Relaxed structures from a DFT study of an O vacancy near the interface of orthorhombic HfO2(100) on amorphous SiO2

They can include metastable forms and reference structures, such as a clean host or a free molecule. Learned potentials proposed many of the starting structures, and made any amorphous part.

A periodic cell (Hf50O173Si37, charge -1, net moment 1 μB), relaxed in r2SCAN:
260
Lattice="11.2608 0 0 0.0512 11.2991 0 0 0 25.829" pbc="T T T"
O 9.639 7.966 0.008
O 11.155 10.211 0.023
O 6.697 1.065 0.147
O 2.874 6.003 0.161
O 4.933 7.624 0.221
O 9.264 1.894 0.299
O 0.344 6.759 0.322
O 7.233 8.838 0.27
O 4.849 4.129 0.421
O 2.439 10.906 0.393
Hf 2.393 1.829 0.96
Hf 9.07 4.106 0.961
Hf 1.09 4.955 0.985
Hf 3.539 9.288 1.109
Hf 11.244 8.569 1.191
Hf 4.611 5.859 1.304
Hf 6.796 10.678 1.271
Hf 10.417 0.603 1.442
Hf 5.865 2.781 1.364
Hf 8.189 7.367 1.407
O 4.216 1.579 1.789
O 10.863 3.662 1.839
O 8.745 10.698 1.753
O 6.555 6.163 1.866
O 1.847 8.404 1.887
O 0.942 1.072 2.45
O 7.664 3.3 2.419
O 2.011 3.372 2.438
O 5.305 10.034 2.407
O 8.859 5.57 2.564
O 4.146 7.859 2.648
O 9.884 7.887 2.551
O 6.456 0.993 2.732
O 3.188 5.549 2.652
O 10.989 10.177 2.662
O 0.71 6.087 2.936
O 5.278 3.987 3.027
O 7.468 8.616 2.99
O 3.008 10.653 3.028
O 9.756 1.594 3.12
Hf 4.589 0.494 3.622
Hf 0.254 2.816 3.625
Hf 7.035 5.077 3.645
Hf 2.408 7.291 3.628
Hf 9.233 9.646 3.714
Hf 7.912 1.785 4.035
Hf 3.408 4.043 4.019
Hf 10.264 6.26 4.023
Hf 5.63 8.544 3.978
Hf 1.245 10.818 3.987
O 3.471 1.943 4.46
O 10.281 4.186 4.507
O 5.795 6.479 4.463
O 1.228 8.74 4.495
O 8.046 11.025 4.557
O 0.493 1.264 5.025
O 7.252 3.532 5.043
O 9.519 8.056 5.034
O 5.027 10.299 5.032
O 2.729 5.787 5.105
O 1.657 3.519 5.21
O 8.431 5.774 5.184
O 3.912 8.03 5.229
O 10.624 10.332 5.225
O 6.13 1.272 5.31
O 4.628 4.218 5.72
O 0.164 6.476 5.713
O 6.908 8.778 5.697
O 2.432 11.029 5.723
O 9.098 1.975 5.77
Hf 2.281 1.782 6.278
Hf 9.052 4.039 6.289
Hf 4.549 6.302 6.268
Hf 11.289 8.607 6.289
Hf 6.816 10.84 6.301
Hf 10.302 0.575 6.649
Hf 1.347 5.102 6.649
Hf 8.094 7.366 6.583
Hf 3.598 9.614 6.603
Hf 5.817 2.847 6.668
O 10.887 3.931 7.149
O 6.388 6.123 7.066
O 1.911 8.443 7.095
O 4.089 1.699 7.2
O 8.6 10.754 7.276
O 0.808 1.149 7.593
O 9.861 7.868 7.602
O 7.59 3.403 7.691
O 3.146 5.616 7.674
O 5.353 10.182 7.656
O 11.061 10.156 7.721
O 8.747 5.617 7.804
O 4.271 7.92 7.822
O 6.466 1.151 7.942
O 1.978 3.364 7.91
O 0.77 6.202 8.343
O 7.439 8.33 8.311
O 9.716 1.728 8.43
O 5.226 3.918 8.425
O 3.029 10.738 8.37
Hf 2.494 7.383 8.846
Hf 0.168 2.87 8.928
Hf 6.916 5.189 8.876
Hf 4.72 0.581 8.964
Hf 10.163 6.416 9.134
Hf 8.785 9.759 9.115
Hf 1.151 10.776 9.105
Hf 3.406 4 9.325
Hf 5.663 8.697 9.258
Hf 7.887 1.881 9.357
O 1.208 8.725 9.618
O 5.671 6.567 9.661
O 10.27 4.324 9.808
O 3.503 1.923 9.955
O 0.567 1.214 10.104
O 2.717 5.793 10.229
O 9.584 8.113 10.21
O 10.58 10.33 10.303
O 7.248 3.7 10.4
O 8.375 5.949 10.352
O 4.985 10.387 10.369
O 3.856 8.135 10.48
O 6.146 1.433 10.597
O 1.585 3.517 10.599
O 7.197 9.034 10.802
O 4.617 4.273 11.047
O 11.274 6.545 10.988
O 9.084 2.217 11.142
O 2.191 10.817 11.101
Hf 9.008 4.266 11.449
Hf 4.449 6.37 11.396
Hf 0.138 8.653 11.384
Hf 2.151 1.541 11.477
Hf 9.973 0.438 11.62
Hf 6.715 10.957 11.624
Hf 1.234 5.264 11.819
Hf 8.262 7.536 11.788
Hf 5.892 3.052 12.095
O 6.385 6.384 12.098
Hf 3.376 9.503 12.195
O 1.837 8.238 12.253
O 10.811 3.999 12.493
O 8.449 11.063 12.516
O 0.307 1.502 12.612
O 3.016 5.806 12.799
O 3.486 1.039 12.905
O 8.781 5.806 12.949
O 9.899 8.158 12.861
O 10.985 10.301 12.883
O 6.092 1.283 13.115
O 4.614 7.746 13.095
O 5.176 10.362 13.072
O 1.904 3.318 13.24
O 7.442 3.821 13.214
Si 0.295 2.898 13.393
O 7.274 8.332 13.429
Si 6.105 7.265 13.496
O 4.555 3.451 13.591
Si 4.784 0.518 13.744
O 0.804 5.876 13.745
Si 10.344 9.277 13.972
Si 7.811 5.174 14.106
O 2.745 9.894 14.095
Si 2.287 6.147 14.278
Si 3.164 3.542 14.358
O 6.503 6.074 14.571
O 0.349 8.74 14.808
O 11.014 2.726 14.861
O 2.585 7.466 15.135
Si 1.935 8.956 15.102
O 9.21 9.611 15.088
O 2.886 4.915 15.156
O 4.744 0.697 15.376
O 2.837 2.376 15.447
O 8.689 4.994 15.451
O 0.404 0.322 15.944
Si 11.045 1.787 16.17
Si 4.082 1.852 16.329
O 9.516 7.362 16.409
O 5.029 3.18 16.507
O 9.493 1.579 16.583
Si 9.23 8.955 16.582
O 1.873 9.556 16.636
Si 9.402 5.778 16.685
O 10.796 5.021 17.028
Si 0.628 10.473 17.1
O 0.567 2.633 17.307
O 7.476 3.111 17.265
O 7.807 9.162 17.395
O 10.477 9.673 17.357
Si 6.016 3.61 17.709
O 3.663 1.42 17.845
Si 8.664 2.196 17.82
Si 11.061 3.819 18.097
O 6.076 5.185 18.119
O 8.619 5.584 18.072
O 0.966 11.281 18.47
O 8.002 0.99 18.656
O 9.7 3.116 18.675
Si 7.085 8.922 18.857
O 5.55 2.777 19.014
Si 7.327 5.822 18.972
O 5.468 9.062 19.147
Si 4.245 1.871 19.308
O 0.689 4.328 19.319
O 7.317 7.392 19.273
O 1.293 6.901 19.672
Si 8.434 0.111 19.935
O 7.799 9.954 19.88
Si 0.354 10.942 19.926
O 10.067 11.292 19.964
O 4.713 0.556 20.099
O 0.537 9.361 20.076
O 3.292 2.673 20.368
O 7.465 5.071 20.39
Si 1.175 5.436 20.356
O 3.086 8.744 20.393
Si 1.554 8.234 20.563
Si 4.698 8.793 20.574
O 2.641 5.106 20.92
O 0.995 0.469 21.113
O 5.088 4.356 21.191
O 8.007 0.903 21.253
O 5.192 7.438 21.317
Si 3.575 3.907 21.421
O 0.183 5.519 21.637
Si 4.695 0.194 21.683
Si 6.59 4.629 21.672
O 5.093 9.927 21.668
O 1.084 7.928 22.087
O 7.249 3.279 22.242
O 3.269 0.436 22.338
Si 7.25 1.684 22.409
Si 1.698 0.673 22.54
O 5.748 1.099 22.507
O 6.504 5.783 22.808
Si 0.457 6.606 22.817
Si 5.458 7.025 22.868
O 3.39 3.669 23.018
O 1.404 2.15 23.133
O 4.078 6.678 23.617
O 1.242 10.89 23.645
O 10.356 6.749 23.664
O 6.156 8.226 23.726
O 8.083 1.405 23.77
O 1.618 6.186 23.839
Si 2.523 2.849 24.128
Si 2.821 6.941 24.646
O 3.315 1.724 24.949
O 2.649 8.47 25.138
Si 5.856 8.67 25.236
Si 1.142 11.059 25.236
Si 7.893 1.913 25.268
Si 10.145 6.418 25.257
O 1.88 3.57 25.488
O 10.638 4.773 25.514
O 7.402 3.413 25.616
O 5.182 10.092 25.622
O 0.581 1.227 25.753
O 8.594 5.874 25.793

A periodic cell (Hf50O173Si37), relaxed in r2SCAN:
260
Lattice="11.2608 0 0 0.0512 11.2991 0 0 0 25.829" pbc="T T T"
O 9.64 7.981 -0.002
O 11.156 10.23 0.023
O 6.702 1.081 0.131
O 2.869 6.017 0.158
O 4.931 7.644 0.208
O 9.267 1.907 0.291
O 0.336 6.766 0.319
O 7.233 8.846 0.262
O 4.85 4.139 0.415
O 2.443 10.919 0.379
Hf 2.404 1.842 0.938
Hf 9.072 4.116 0.942
Hf 1.086 4.958 0.946
Hf 3.542 9.295 1.077
Hf 11.25 8.582 1.176
Hf 6.803 10.692 1.244
Hf 5.875 2.791 1.346
Hf 4.616 5.875 1.278
Hf 10.424 0.615 1.427
Hf 8.195 7.382 1.395
O 8.754 10.703 1.74
O 4.224 1.589 1.775
O 10.866 3.681 1.83
O 6.555 6.18 1.861
O 1.851 8.418 1.881
O 0.951 1.088 2.442
O 7.673 3.316 2.407
O 2.02 3.393 2.425
O 5.32 10.048 2.389
O 9.895 7.9 2.543
O 8.862 5.585 2.561
O 4.153 7.877 2.634
O 6.467 1.01 2.713
O 3.221 5.563 2.655
O 10.997 10.191 2.662
O 0.724 6.099 2.937
O 5.294 3.981 3.03
O 7.482 8.62 2.991
O 3.02 10.665 3.016
O 9.768 1.613 3.111
Hf 4.597 0.507 3.593
Hf 0.267 2.838 3.602
Hf 7.035 5.093 3.63
Hf 2.419 7.294 3.602
Hf 9.241 9.658 3.7
Hf 7.92 1.805 4.006
Hf 3.422 4.053 4.007
Hf 10.269 6.275 4.002
Hf 5.634 8.554 3.951
Hf 1.262 10.834 3.967
O 3.481 1.952 4.45
O 10.297 4.212 4.504
O 5.798 6.49 4.465
O 1.242 8.741 4.487
O 8.063 11.046 4.524
O 0.506 1.282 5.011
O 7.269 3.552 5.037
O 9.527 8.072 5.035
O 5.043 10.313 5.011
O 2.734 5.8 5.105
O 1.669 3.53 5.205
O 8.431 5.802 5.186
O 3.92 8.046 5.229
O 10.667 10.337 5.24
O 6.147 1.29 5.296
O 4.649 4.238 5.717
O 0.165 6.498 5.72
O 6.912 8.785 5.681
O 2.448 11.034 5.713
O 9.119 2.012 5.752
Hf 0.072 8.594 6.243
Hf 2.297 1.788 6.26
Hf 9.065 4.069 6.27
Hf 4.552 6.318 6.258
Hf 6.821 10.852 6.265
Hf 10.321 0.626 6.593
Hf 5.836 2.862 6.645
Hf 1.357 5.105 6.641
Hf 8.082 7.392 6.573
Hf 3.634 9.632 6.594
O 6.396 6.189 7.092
O 1.912 8.501 7.114
O 4.113 1.714 7.176
O 10.893 3.937 7.151
O 8.634 10.783 7.17
O 0.832 1.122 7.578
O 9.863 7.922 7.616
O 5.392 10.193 7.64
O 7.608 3.421 7.682
O 3.146 5.628 7.672
O 8.75 5.654 7.805
O 4.267 7.931 7.827
O 11.001 10.159 7.784
O 6.506 1.14 7.938
O 1.986 3.362 7.902
O 0.764 6.221 8.336
O 7.501 8.508 8.321
O 9.738 1.71 8.42
O 5.238 3.922 8.413
O 3.063 10.76 8.359
Hf 9.193 9.694 8.848
Hf 4.734 0.619 8.933
Hf 0.182 2.863 8.922
Hf 6.924 5.183 8.88
Hf 2.5 7.39 8.852
Hf 1.215 10.778 9.119
Hf 10.168 6.389 9.156
Hf 7.905 1.894 9.335
Hf 3.414 4.009 9.323
Hf 5.683 8.667 9.265
O 1.199 8.722 9.628
O 5.675 6.562 9.659
O 10.267 4.314 9.801
O 3.519 1.931 9.96
O 0.605 1.204 10.094
O 2.716 5.798 10.227
O 9.557 8.125 10.203
O 10.62 10.333 10.302
O 5.081 10.407 10.254
O 7.26 3.691 10.39
O 8.373 5.942 10.362
O 3.857 8.145 10.494
O 6.178 1.411 10.579
O 1.59 3.515 10.589
O 6.966 8.908 10.932
O 4.627 4.269 11.034
O 11.256 6.532 10.995
O 9.09 2.186 11.131
O 2.231 10.802 11.093
Hf 4.447 6.366 11.406
Hf 0.125 8.63 11.403
Hf 2.167 1.542 11.483
Hf 9.004 4.254 11.463
Hf 9.978 0.419 11.627
Hf 6.687 10.9 11.632
Hf 1.233 5.249 11.822
Hf 8.212 7.528 11.81
Hf 5.898 3.028 12.082
O 6.364 6.323 12.126
O 1.816 8.196 12.263
Hf 3.345 9.463 12.253
O 10.815 3.974 12.48
O 8.45 10.983 12.459
O 0.306 1.478 12.6
O 3.012 5.784 12.798
O 3.476 1.005 12.915
O 8.764 5.778 12.949
O 9.874 8.147 12.854
O 10.98 10.277 12.885
O 6.089 1.243 13.092
O 4.606 7.71 13.123
O 5.157 10.335 13.062
O 1.908 3.284 13.224
O 7.461 3.772 13.199
Si 0.296 2.874 13.388
Si 6.087 7.193 13.537
O 7.277 8.238 13.513
O 4.554 3.41 13.566
Si 4.783 0.498 13.747
O 0.802 5.834 13.747
Si 10.325 9.254 13.978
Si 7.808 5.126 14.113
O 2.716 9.849 14.124
Si 2.284 6.108 14.287
Si 3.17 3.501 14.351
O 6.47 5.977 14.588
O 0.327 8.696 14.802
O 11.013 2.701 14.851
O 2.896 4.875 15.148
Si 1.903 8.909 15.136
O 9.195 9.611 15.082
O 2.563 7.425 15.153
O 4.753 0.67 15.374
O 2.84 2.334 15.434
O 8.702 4.964 15.445
O 0.397 0.3 15.939
Si 11.042 1.768 16.169
Si 4.083 1.823 16.331
O 9.491 7.352 16.388
O 5.022 3.158 16.493
O 9.488 1.563 16.57
Si 9.201 8.944 16.578
Si 9.399 5.767 16.68
O 1.834 9.517 16.658
O 10.798 5.02 17.023
Si 0.598 10.458 17.108
O 7.469 3.094 17.244
O 0.564 2.626 17.294
O 7.777 9.152 17.379
O 10.446 9.662 17.355
Si 6.011 3.595 17.695
O 3.664 1.393 17.844
Si 8.658 2.182 17.807
Si 11.056 3.811 18.088
O 6.071 5.17 18.101
O 8.612 5.574 18.063
O 0.936 11.28 18.466
O 7.998 0.975 18.642
O 9.693 3.106 18.657
Si 7.066 8.914 18.847
O 5.547 2.765 19.001
Si 7.317 5.811 18.959
O 5.452 9.063 19.14
Si 4.246 1.859 19.306
O 0.678 4.317 19.315
O 7.295 7.381 19.254
O 1.275 6.897 19.661
Si 8.419 0.099 19.927
O 7.792 9.939 19.866
Si 0.337 10.938 19.927
O 10.051 11.287 19.98
O 4.722 0.555 20.108
O 0.525 9.357 20.071
Si 1.164 5.431 20.345
O 3.285 2.668 20.353
O 7.46 5.065 20.379
O 3.074 8.739 20.38
Si 1.543 8.229 20.55
Si 4.684 8.79 20.567
O 2.632 5.107 20.904
O 0.993 0.47 21.102
O 7.977 0.893 21.238
O 5.08 4.36 21.166
O 5.181 7.433 21.307
Si 3.569 3.909 21.397
O 0.178 5.513 21.633
Si 4.693 0.188 21.689
Si 6.581 4.625 21.657
O 5.076 9.917 21.67
O 1.086 7.924 22.08
O 7.229 3.272 22.233
O 3.264 0.44 22.337
Si 7.239 1.678 22.401
Si 1.694 0.675 22.527
O 5.744 1.082 22.53
O 6.492 5.774 22.799
Si 0.452 6.606 22.804
Si 5.453 7.021 22.855
O 3.39 3.675 22.998
O 1.401 2.152 23.125
O 4.074 6.687 23.615
O 1.234 10.895 23.636
O 10.352 6.761 23.653
O 6.163 8.219 23.713
O 8.094 1.413 23.755
O 1.606 6.187 23.84
Si 2.525 2.855 24.104
Si 2.812 6.949 24.633
O 3.321 1.738 24.938
O 2.639 8.478 25.132
Si 7.901 1.926 25.247
Si 10.141 6.432 25.242
Si 5.862 8.679 25.215
Si 1.143 11.072 25.223
O 1.882 3.58 25.467
O 10.635 4.781 25.494
O 7.408 3.425 25.604
O 5.189 10.104 25.6
O 0.586 1.241 25.746
O 8.595 5.888 25.789

A periodic cell (Hf50O173Si37, charge +1, net moment 1 μB), relaxed in r2SCAN:
260
Lattice="11.2608 0 0 0.0512 11.2991 0 0 0 25.829" pbc="T T T"
O 11.15 10.233 0.022
O 6.701 1.074 0.137
O 2.862 6.016 0.153
O 4.928 7.645 0.198
O 9.264 1.9 0.296
O 0.328 6.756 0.319
O 7.23 8.84 0.263
O 4.841 4.125 0.434
O 2.439 10.914 0.379
Hf 2.41 1.837 0.931
Hf 9.072 4.106 0.937
Hf 1.08 4.947 0.93
Hf 3.537 9.284 1.056
Hf 11.249 8.577 1.164
Hf 6.803 10.684 1.242
Hf 4.613 5.878 1.258
Hf 10.424 0.61 1.424
Hf 5.879 2.778 1.351
Hf 8.194 7.373 1.388
O 8.754 10.694 1.748
O 4.225 1.576 1.782
O 10.866 3.673 1.834
O 6.551 6.165 1.862
O 1.849 8.408 1.88
O 0.951 1.082 2.45
O 7.68 3.306 2.417
O 2.024 3.385 2.432
O 5.323 10.044 2.395
O 9.898 7.891 2.537
O 8.863 5.575 2.561
O 4.158 7.871 2.621
O 6.473 1.001 2.722
O 3.246 5.555 2.659
O 11.002 10.181 2.66
O 0.734 6.087 2.939
O 7.484 8.607 2.994
O 3.02 10.658 3.027
O 9.771 1.602 3.121
O 5.303 3.943 3.056
Hf 4.597 0.497 3.588
Hf 0.273 2.827 3.596
Hf 7.032 5.077 3.622
Hf 2.425 7.282 3.583
Hf 9.242 9.649 3.688
Hf 5.632 8.546 3.939
Hf 7.923 1.797 4.006
Hf 3.425 4.038 3.999
Hf 10.273 6.264 3.986
Hf 1.262 10.831 3.961
O 3.479 1.935 4.465
O 10.303 4.201 4.511
O 5.8 6.48 4.468
O 1.249 8.731 4.482
O 8.069 11.035 4.534
O 0.509 1.275 5.027
O 9.533 8.057 5.029
O 5.046 10.305 5.019
O 7.274 3.543 5.055
O 2.738 5.79 5.105
O 1.673 3.519 5.213
O 8.434 5.787 5.175
O 3.92 8.04 5.22
O 10.665 10.327 5.233
O 6.153 1.28 5.309
O 4.644 4.223 5.728
O 0.165 6.482 5.721
O 6.911 8.775 5.678
O 2.438 11.018 5.729
O 9.123 2.001 5.766
Hf 4.55 6.31 6.244
Hf 0.096 8.577 6.21
Hf 2.301 1.776 6.26
Hf 9.08 4.06 6.254
Hf 6.828 10.838 6.255
Hf 8.074 7.367 6.54
Hf 10.329 0.613 6.587
Hf 5.835 2.857 6.639
Hf 1.367 5.093 6.635
Hf 3.641 9.62 6.585
O 6.397 6.163 7.083
O 1.924 8.479 7.109
O 4.12 1.701 7.187
O 10.899 3.924 7.165
O 8.637 10.77 7.186
O 0.83 1.116 7.604
O 9.867 7.913 7.604
O 7.623 3.41 7.705
O 3.153 5.618 7.677
O 5.401 10.185 7.655
O 8.756 5.645 7.794
O 4.274 7.921 7.818
O 11.032 10.133 7.757
O 1.995 3.349 7.911
O 6.519 1.13 7.955
O 0.773 6.212 8.337
O 7.502 8.473 8.299
O 9.734 1.683 8.439
O 5.253 3.91 8.423
O 3.068 10.751 8.371
Hf 2.503 7.387 8.845
Hf 9.246 9.587 8.767
Hf 4.737 0.608 8.931
Hf 0.189 2.852 8.923
Hf 6.924 5.197 8.874
Hf 10.183 6.347 9.149
Hf 1.22 10.778 9.118
Hf 7.896 1.972 9.295
Hf 3.425 4.008 9.32
Hf 5.68 8.66 9.254
O 1.192 8.73 9.623
O 5.679 6.567 9.653
O 10.267 4.302 9.8
O 3.55 1.924 9.98
O 0.58 1.195 10.137
O 2.725 5.791 10.228
O 9.578 8.091 10.187
O 10.564 10.347 10.267
O 5.078 10.403 10.281
O 7.261 3.692 10.393
O 8.378 5.929 10.36
O 3.855 8.142 10.482
O 6.256 1.357 10.593
O 1.601 3.504 10.589
O 7.017 8.95 10.87
O 4.641 4.267 11.042
O 11.266 6.522 10.995
O 9.118 2.176 11.101
O 2.219 10.808 11.102
Hf 4.447 6.366 11.403
Hf 0.114 8.623 11.389
Hf 2.188 1.554 11.493
Hf 9.01 4.25 11.471
Hf 10.101 0.465 11.625
Hf 6.606 10.865 11.71
Hf 1.249 5.248 11.829
Hf 8.216 7.534 11.784
Hf 5.904 3.02 12.097
O 6.371 6.366 12.11
O 8.463 11.028 12.245
O 1.801 8.195 12.255
Hf 3.322 9.456 12.265
O 10.825 3.968 12.478
O 0.356 1.489 12.654
O 3.022 5.803 12.802
O 9.866 8.159 12.837
O 3.475 1.018 12.932
O 8.766 5.793 12.94
O 10.965 10.288 12.885
O 6.075 1.236 13.125
O 4.602 7.737 13.106
O 5.134 10.339 13.12
O 1.928 3.317 13.231
O 7.454 3.797 13.194
Si 0.32 2.904 13.419
Si 6.091 7.241 13.518
O 7.258 8.312 13.453
O 4.569 3.417 13.575
Si 4.759 0.513 13.796
O 0.813 5.832 13.75
Si 10.318 9.251 13.977
Si 7.81 5.154 14.113
O 2.689 9.862 14.119
Si 2.292 6.121 14.295
Si 3.188 3.521 14.368
O 6.488 6.036 14.571
O 0.32 8.688 14.788
O 11.016 2.733 14.868
O 2.567 7.444 15.148
Si 1.888 8.919 15.143
O 9.18 9.611 15.069
O 2.92 4.899 15.156
O 4.73 0.68 15.413
O 2.835 2.353 15.438
O 8.696 4.979 15.443
O 0.385 0.316 15.938
Si 11.034 1.785 16.182
Si 4.061 1.846 16.364
O 9.485 7.362 16.381
O 5.004 3.176 16.508
O 9.476 1.586 16.565
Si 9.186 8.952 16.576
Si 9.393 5.778 16.686
O 1.815 9.53 16.656
O 10.79 5.028 17.023
Si 0.583 10.476 17.111
O 7.455 3.109 17.247
O 0.56 2.635 17.305
O 10.43 9.677 17.342
O 7.762 9.157 17.371
Si 6.001 3.611 17.71
Si 8.646 2.199 17.809
O 3.635 1.416 17.868
Si 11.049 3.823 18.096
O 6.061 5.184 18.113
O 8.602 5.586 18.062
O 0.924 11.29 18.467
O 7.991 0.986 18.636
O 9.683 3.12 18.659
Si 7.056 8.923 18.847
O 5.537 2.773 19.011
Si 7.311 5.824 18.968
O 5.441 9.067 19.136
Si 4.235 1.872 19.327
O 0.679 4.326 19.315
O 7.296 7.394 19.26
O 1.27 6.906 19.661
Si 8.41 0.112 19.924
O 7.782 9.953 19.859
Si 0.327 10.946 19.931
O 9.992 -0.001 19.979
O 4.714 0.562 20.115
O 0.514 9.365 20.07
Si 1.16 5.441 20.346
O 3.278 2.678 20.375
O 7.459 5.071 20.383
O 3.065 8.751 20.38
Si 1.535 8.238 20.55
Si 4.675 8.795 20.564
O 2.626 5.119 20.916
O 0.988 0.476 21.102
O 7.968 0.909 21.232
O 5.077 4.373 21.17
O 5.17 7.435 21.3
Si 3.567 3.925 21.408
O 0.167 5.519 21.628
Si 4.691 0.188 21.695
Si 6.578 4.632 21.662
O 5.074 9.918 21.669
O 1.079 7.929 22.081
O 7.22 3.28 22.245
O 3.262 0.437 22.345
Si 7.232 1.684 22.401
Si 1.692 0.676 22.525
O 5.74 1.083 22.537
O 6.489 5.783 22.803
Si 0.442 6.61 22.798
Si 5.448 7.027 22.846
O 3.393 3.687 23.011
O 1.404 2.151 23.13
O 4.069 6.694 23.612
O 1.228 10.896 23.635
O 10.343 6.757 23.651
O 6.159 8.227 23.704
O 8.091 1.412 23.755
O 1.594 6.186 23.838
Si 2.53 2.854 24.102
Si 2.804 6.945 24.622
O 3.327 1.739 24.942
O 2.627 8.473 25.133
Si 7.898 1.919 25.246
Si 10.135 6.425 25.235
Si 5.863 8.681 25.205
Si 1.139 11.072 25.219
O 1.883 3.574 25.469
O 10.63 4.77 25.491
O 7.404 3.417 25.614
O 5.189 10.103 25.603
O 0.587 1.24 25.754
O 8.591 5.879 25.79
O 9.635 7.975 25.825
